Simulation summary

formula; symmetry; system; method; result; experimental value
BaCuSn; C2/m; (110) surface, 8.3 Å film; PET-MAD-S 1.6 (machine-learned potential); surface energy 0.85 J/m2; -
CdS; R3m; (11-20) surface, 8.2 Å film; r2SCAN+D3(BJ); electron affinity χ 4.11 eV; CdS (P63mc): electron affinity = 4.5 eV (n-type)